Calculated properties

compound; symmetry; case; functional; remark; result; measured
AgCuTl2S4; I-42m; -; HSE; -; enthalpy of formation -0.3 eV atom⁻¹; -
B1 Ga3 In1 P5; R3m, no. 160; -; r²SCAN; -; enthalpy of formation -0.3 eV atom⁻¹; -
CsInF3; Fm-3m; -; SevenNet-0 (machine-learned potential); -; enthalpy of formation -2.5 eV atom⁻¹; -
Cs1 H4 Rb3 Se4; P1, no. 1; -; AM05; -; mixing energy relative to CsHSe and RbHSe in the P-1 structure 3.449 meV/atom; -
nickel germanide; Pm-3m, no. 221; -; HSE; -; calculated band gap 0.0 eV; -
O5 Ta1 V1; P-1, no. 2; -; TASK; -; calculated minimum direct band gap 2.432 eV; -
In2GaAl3As4Sb2; Cm; -; HISS+SOC; -; "harmonic average of the effective mass of holes over crystal directions 0.204 m_0; mixing energy relative to In3Al3As4Sb2 and Ga3Al3As4Sb2 in the Cm structure 22.91 meV/atom"; -
B1 Ga1 P2; R3m, no. 160; -; PET-MAD-S 1.6+D3(BJ) (machine-learned potential); -; "modulus of rigidity (Hill average) 82.14 GPa; Hill Young's modulus EH 199.0 GPa; C11 216.9 GPa; C12 51.18 GPa; C13 53.94 GPa; C33 291.6 GPa"; -
Co1 Fe3 Mn2; P4/mmm, no. 123; at p = 5 GPa; SevenNet-l3i5 (machine-learned potential); -; cell volume per atom 11 A^3/atom; -
barium digermanide; R-3m, no. 166; at the lattice parameters of SrGe2; r²SCAN; -; "average DOS within approximately ±0.2 eV of the Fermi level 0.175 states/eV per atom; mean Fermi velocity ⟨vF⟩ 4.006 10⁵ m/s; Drude ħω_p (c-axis component) 1.718 eV; ρλ figure of merit for c-axis transport 78.47 10⁻¹⁶ Ω m²"; -
Mg1 Na1 O4 V1; Cmcm, no. 63; -; PET-OMAD-S (machine-learned potential); -; "lowest q = 0 optical phonon frequency ν_opt (minus sign if imaginary) 97.52 1/cm; direction-averaged lattice contribution to the thermal conductivity at 300 K 3.547 W m⁻¹ K⁻¹; average lattice thermal conductivity of the isotopically pure crystal at 300 K 3.556 W m⁻¹ K⁻¹"; -
Co2InGe2; P-3m1; -; HSE; -; enthalpy of formation 0.2 eV atom⁻¹; -
Cl4 O1 Os1 Tl1; C2/m, no. 12; -; LDA; -; cell volume per atom 20 A^3/atom; -
Ag2 F2 Pb2 Se1 Te1; P4mm, no. 99; -; optB88-vdW; doubtful: it includes the strain energy of another functional's geometry; enthalpy of formation -1.1 eV atom⁻¹; -
Cs1 K2 Rb3 Te4 Tl2; Pm, no. 6; -; GGA-PBEsol; -; "harmonic average of the effective mass of holes over crystal directions 7.945 m_0; modulus of rigidity (Hill average) 4.02 GPa; Hill Young's modulus EH 10.81 GPa; VRH Poisson's ratio 0.345; speed of sound (longitudinal, polycrystalline) 1.998 km s⁻¹"; -
ZnGeN2; R-3m; +2% biaxial strain in the (10-10) plane, other dimensions held; BLYP; -; calculated band gap 0.6 eV; unstrained ZnGeN2 (orthorhombic, Pna21): band gap = 3.3 eV (direct)